At the LDA level, face-centered cubic Ar (under an applied pressure of 2 GPa) shows a mean electron effective mass of 0.46 electron masses. As measured, Ar (solid, Fm-3m) at ambient pressure has an electron mass of 0.5 m_e (from Wannier series of Xe impurity, impurity exciton spectra). According to PBEsol, Mg2BiSbO6 [#148] has a mean electron effective mass of 0.80 electron masses. At the r2SCAN level, CuZnHgBSe4 [#82] (uniaxial strain ε = +1% along [100]) shows a mean electron effective mass of 0.09 electron masses. According to PBEsol, ZnPb2Sn3Te5Se [#8] (remark: doubtful) has a mean electron effective mass of 0.16 electron masses. According to r2SCAN+D3(BJ), C4H6O2Se2 [P-1] (remark: doubtful) has a mean electron effective mass of 4.60 electron masses. According to HSE06, ScAgSe2 [#164] has a mean electron effective mass of 0.60 electron masses. According to optB88-vdW, C6H8N3O5Re [#2] (remark: doubtful) has a mean electron effective mass of 6.88 electron masses. At the r2SCAN+D3(BJ) level, C18H14N2S4 [#14] (-1% isotropic strain within the (100) plane) (remark: doubtful: the result may have an error that comes from the set-up or the analysis) shows a mean electron effective mass of 2.21 electron masses. According to PBEsol, M'-type LuTaO4 (-0.75% isotropic strain within the (010) plane) has a mean electron effective mass of 1.81 electron masses. According to r2SCAN, YSiNO2 [#74] has a mean electron effective mass of 0.58 electron masses. At the PBEsol level, Be2Si2BiAs3 [#5] shows a mean electron effective mass of 0.28 electron masses. According to WC, Li2CuPS4 [#121] has a mean electron effective mass of 0.49 electron masses. At the HSE06 level, wurtzite GaP (+3% shear deformation between [1-100] and [0001]) (remark: doubtful) shows a mean electron effective mass of 0.29 electron masses. Experimentally, GaP (F-43m) has an electron mass of 0.25 m_e (n-type, cyclotron mass, B along [100], pulsed-field cyclotron resonance). At the MS1 level, Cd2GeSe4 [#82] shows a mean electron effective mass of 0.15 electron masses. According to HSE06+D3, TeO2 [C2/c] (+4.5% shear strain between [100] and [010]) has a mean electron effective mass of 0.49 electron masses. According to GLLB-SC, Tl2PdF3Br [#38] (+2.25% shear deformation between [001] and [100]) (remark: doubtful: the differences between the cells may be largely numerical noise or rounding) has a mean electron effective mass of 1.67 electron masses. At the mTASK level, RbMg4Sb3 [#123] shows a mean electron effective mass of 0.41 electron masses. At the HISS level, CS2 [P42/mnm] (remark: doubtful) shows a mean electron effective mass of 0.99 electron masses. At the r2SCAN+D3(BJ)-ATM level, C6H4BClF3NO2 [#15] shows a mean electron effective mass of 6.21 electron masses. According to PBEsol+D3(BJ), ordered MgSb0.5As1.5 [#36] has a mean electron effective mass of 0.37 electron masses. According to r2SCAN+rVV10, PdS6Br2 [#2] (uniaxial strain ε = +1% along [001]) has a mean electron effective mass of 1.23 electron masses. At the PBEsol level, cotunnite-type CdF2 shows a mean electron effective mass of 0.33 electron masses. When CdF2 (Fm-3m) is measured, the electron mass is 0.4 m_e. According to r2SCAN+rVV10, YCr2AlO6 [#146] (remark: doubtful) has a mean electron effective mass of 1.83 electron masses. According to AK13, CH4N2S [#18] (under an applied pressure of 0.5 GPa) has a mean electron effective mass of 2.44 electron masses. According to PBEsol, TlYbO2 [#166] has a mean electron effective mass of 0.61 electron masses. According to LDA, C38H22 [#14] (under an applied pressure of 1 GPa) (remark: doubtful) has a mean electron effective mass of 2.79 electron masses. At the TASK level, Hf2SnS5Se [P3m1] (+1.5% biaxial strain in the (0001) plane) shows a mean electron effective mass of 0.59 electron masses. According to rev-vdW-DF2, ordered Sn0.625Ge0.375O [#99] (-0.75% isotropic strain within the (001) plane) has a mean electron effective mass of 0.28 electron masses. At the PBEsol level, RbIn3I4 [#65] (remark: doubtful) shows a mean electron effective mass of 0.28 electron masses. At the PBEsol+U level, NpI3 [#176] (remark: not the ground state) shows a mean electron effective mass of 0.72 electron masses. According to r2SCAN, Sc3InN4 [C2/c] (+1.5% biaxial strain in the (001) plane) has a mean electron effective mass of 0.44 electron masses. According to r2SCAN+D3(BJ), ICl3 [#2] (remark: doubtful) has a mean electron effective mass of 0.61 electron masses.